Calculated properties

t-ZrO2 (space group P42/nmc) co-doped with 6.25% La and 6.25% Sc on cation sites plus 3.12% compensating V_O per O site, σ = 0, single SQS configuration, Zr28La2Sc2O62 by LDA (remark: the same calculation in r2SCAN+rVV10 missed its lab check; a more distorted form of the stress-free polar phase is lower; the tetragonal cell is distorted, and is tetragonal only on average) => total energy difference with respect to the polar Pca2_1 polymorph -39.2 meV per formula unit
reactant complex of the gas-phase abstraction Cu(iPr-amd) + NH2 → Cu(CH3CH(CH3)NC(CH3)NC(CH3)CH3) + NH3, doublet; iPr-amd: N,N'-diisopropylacetamidinate by r2SCAN-D4//ωB97X-D3(BJ) (remark: not checked against measurements) => H_rel (298 K, separated reactants as zero) -254.9 kJ mol⁻¹